First-principles data

Ba24In15SbP32 in P1; HSEsol; calculated E_gap 1.3 eV